DFT results

Q: What does HSE give for the (110) LuAlSi surface (Cmcm) (film thickness 14.7 Å) (remark: doubtful: it includes the strain energy of another functional's geometry)?
A: The surface energy is 1.56 J/m2.

Task: estimate the TPSS result for the (110) LiScPdGe surface (F-43m) (film thickness 8.8 Å) (remark: doubtful: it includes the strain energy of another functional's geometry).
Answer: surface energy 1.17 J/m2

Q: What does PET-OMAD-S (machine-learned potential) give for the (010) Pb₅S₂SeTe₂ surface (C2/m) (film thickness 8.7 Å)?
A: The surface energy is 0.31 J/m2.

Task: estimate the GGA-PBEsol result for the (001) TaAlB surface (Cmcm) (film thickness 4.6 Å).
Answer: surface energy 2.73 J/m2

Q: What does HSE give for the (11-20) CrB₂ surface (R-3m) (film thickness 4.3 Å) (remark: doubtful: it includes the strain energy of another functional's geometry)?
A: The surface energy is 3.63 J/m2.

Task: estimate the HSE result for the (10-10) surface of Ca3STe2 (P63/mmc) (11.0 Å film) (remark: doubtful: the cells may differ in a second way, such as a distortion that only some of them made, so their differences needn't come from the stated change).
Answer: surface energy 0.93 J/m2

Task: estimate the r²SCAN result for the (110) ZrPd₂Ag surface (P4/mmm) (film thickness 7.3 Å).
Answer: surface energy 1.38 J/m2

Task: estimate the HISS result for the (100) AgCu₅ surface (Cmmm) (film thickness 10.9 Å) (remark: doubtful: it includes the strain energy of another functional's geometry).
Answer: surface energy 1.20 J/m2